Compound	Space group	Case	Theory	Remark	Result
tetragonal CaSiN2	I-42d, #122	(110) surface plane, 3.7 Å thick film	DFT (LDA)	-	electron affinity 1.91 eV
tetragonal Ca-Mg-Ni compound Ca2MgNi2	P4/mbm, #127	neutral vacancy on the nickel sublattice, 30-atom supercell	HSE03	-	mean density of states in a window of roughly ±0.4 eV centred on EF 0.494 states/eV per atom
Rh3In2S2	R-3m	-	DFT-HSE06	-	mean density of states in a window of roughly ±0.4 eV centred on EF 0.305 states/eV per atom; Voigt–Reuss–Hill shear modulus 57.19 GPa; polycrystalline Young's modulus (Hill) 146.7 GPa; elastic modulus C11 216.7 GPa; elastic modulus C12 77.87 GPa; elastic modulus C13 64.57 GPa
orthorhombic Sr3Pd6Sn3As2P	Fmm2, #42	-	SOGGA	doubtful: it includes the strain energy of another functional's geometry	formation energy per atom -0.76 eV per atom
Sn4SbAs2	I-42m	(101) surface, 15.7 Å film	DFT-HSE06	-	mean density of states in a window of roughly ±0.2 eV centred on EF 0.302 states/eV per atom
tetragonal Fe-Pt-Pd compound Fe3Pt2Pd3	P-4m2, #115	zinc replacing platinum (next to 4 Fe and 8 Pd), 25% Zn-doped	SCAN	-	mean density of states in a window of roughly ±0.4 eV centred on EF 0.647 states/eV per atom; spin polarization near EF -55.47 %; net magnetic moment of the simulation cell (spin only) 21.6 Bohr magnetons; highest spin moment of any atom 3.251 Bohr magnetons
MgInBr3	Pnma	-	DFT-PBEsol	-	formation energy per atom -1.28 eV per atom
trigonal Sc-Au-Zn-Ga compound ScAu2Zn2Ga	P-3m1, #164	(10-10) surface plane, 11.6 Å thick film	PET-OMAD-S (machine-learned potential)	-	γ_surf 1.21 J m-2